| crystal | space group | functional | result |
|---|---|---|---|
| Y8CP3Te4 | No. 166 | r2SCAN+rVV10 | Fermi-level DOS projected onto Y 4d orbitals (per eV per Y atom) 0.58; Fermi-level DOS projected onto C 2p orbitals (per eV per C atom) 0.081; Fermi-level DOS projected onto P 3p orbitals (per eV per P atom) 0.071; Fermi-level DOS projected onto Te 5s orbitals (per eV per Te atom) 0.005; Fermi-level DOS projected onto Te 5p orbitals (per eV per Te atom) 0.093 |
| Pt2B | No. 225 | r²SCAN | volume-normalized absorption cross section of a small nanosphere in water (400–700 nm) 16 μm²/μm³; volume-normalized absorption cross section of a small nanosphere in water (700–1350 nm) 5.5 μm²/μm³ |
| C2S | No. 14 | r²SCAN | r2SCAN gap without SOC 5.46 eV |
| RbTl2VSe4 | No. 121 | r2SCAN+rVV10 | ΔE_hull 6 meV per atom; cohesive energy of the solid 3.50 eV/atom; volumetric mass density 5.93 g/cm3; DFT+SOC formation energy -0.808 eV/atom |
| NaTl2YF6 | No. 12 | HSE | calculated band gap Eg 5.46 eV |
| InAlSb2 | No. 160 | r2SCAN+rVV10 | energy separation ΔE to the next valence band 0.00 eV |
| Ag2UO2(SeO3)2 | P21/c | r²SCAN | ΔE_hull 0.0 meV per atom; cohesive energy of the solid 4.45 eV/atom; volumetric mass density 6.01 g/cm3; DFT+SOC formation energy -1.457 eV/atom |
| Ti5Ir6Ga | No. 71 | r²SCAN | atomic volume 14.7 Å^3/atom |